| Crystal | Case | Method | Remark | Segregation energy relative to a substitutional site in bulk NiAl (negative = favorable segregation) [eV] |
|---|---|---|---|---|
| P substituting for Al at the Σ3 (111)[1-10] symmetric tilt grain boundary in CsCl-type NiAl | substituting on the most open Al site, one solute atom per 0.57 nm² | r2SCAN meta-GGA | not checked against measurements | 0.25 |